{"formula": "4H-zinc(II) sulfide", "case": "-1% [0001] uniaxial strain", "xc": "PBEsol", "mean transverse normal strain [%]": 0.253}
{"formula": "AgZr3C2", "sg": "No. 194", "xc": "PET-OMat-S (machine-learned potential)", "stiffness matrix element C44 [GPa]": 44.13, "Hill-averaged Poisson ratio": 0.288, "longitudinal sound velocity vl (polycrystalline) [km/s]": 5.539, "transverse wave speed cT in a polycrystalline solid [km/s]": 3.023, "elastic Debye temperature θD [K]": 398.6}
{"formula": "C2H12Al2N2", "sg": "P21/c", "xc": "HSE06+D3(BJ)", "theoretical min. direct gap [eV]": 5.806}
{"formula": "Pt2Cu3Au3", "sg": "Pm", "case": "Pm order with 43% unlike pairs", "xc": "SevenNet-0 (machine-learned potential)", "remark": "without LO-TO splitting", "maximum zone-center phonon frequency (no LO-TO splitting) [cm-1]": 192}
{"formula": "Si2CN4", "sg": "No. 41", "case": "+1% strain along the [010] axis, no transverse cell relaxation", "xc": "DD-RSH-CAM", "theoretical energy band gap [eV]": 7.40}
{"formula": "TaW4MoN6", "sg": "P-6m2", "case": "+1.5% biaxial strain in the (11-20) plane", "xc": "PBEsol+DMFT", "maximum dynamically screened moment of a d shell in the paramagnetic state [Bohr magnetons]": 0.143, "max. d-shell μ_inst [Bohr magnetons]": 1.742, "quasiparticle mass enhancement 1/Z": 1.037}
{"formula": "tetragonal yttrium orthoniobate", "xc": "r2SCAN", "remark": "doubtful", "harmonic mean of the directional hole effective masses [m₀]": 2.101}
{"formula": "C6H16Al2Cl4N2", "sg": "No. 2", "xc": "MACE-MPA-0+D3(BJ) (machine-learned potential)", "volume [Å3/atom]": 12.3}
{"formula": "ScPdCu3Ni", "sg": "No. 160", "case": "(0001) in-plane biaxial strain of +1.5%", "xc": "PET-OMat-S (machine-learned potential)", "strain energy per atom [meV per atom]": 4.114, "mean in-plane normal stress in the tension-positive convention [GPa]": 3.179}
{"formula": "Cs2NiRhS4", "sg": "No. 13", "case": "-3% strain along the [010] axis, no transverse cell relaxation", "xc": "PBEsol", "DOS near EF (about ±0.4 eV) [states/eV per atom]": 0.418, "spin polarization P close to the Fermi level [%]": 41.96, "largest local spin magnetic moment μ_spin [Bohr magnetons]": 0.575, "strain energy per atom [meV per atom]": 7.717, "σ (uniaxial, tension positive) [GPa]": -3.933}
{"formula": "Ga5N3Se3", "sg": "No. 25", "xc": "r2SCAN", "heat of formation [eV per atom]": -0.48}
{"formula": "cubic trihafnium tetranitride", "sg": "No. 220", "case": "(110) in-plane biaxial strain of -3%", "measured": "unstrained Hf3N4 (cubic (c-Hf3N4), I-43d): density 13.06 g/cm³", "xc": "HSE06", "mass per unit volume [g/cm³]": 13.50, "mean NN distance [Å]": 2.154, "minimum first-shell distance around Hf [Å]": 2.140, "maximum distance from Hf to its first-shell neighbors [Å]": 2.619, "out-of-plane strain ε⊥ for the (110) orientation [%]": 3.080}